* La5P4S (space group I4/mmm), (100) surface, 8.4 Å film: DFT-r2SCAN (remark: doubtful) DOS near EF (about ±0.2 eV) 0.345 states/eV per atom
* ZrRuIrAl (space group F-43m): PET-OMat-S+D3(BJ) (machine-learned potential) average volume per atom 15 Å³ per atom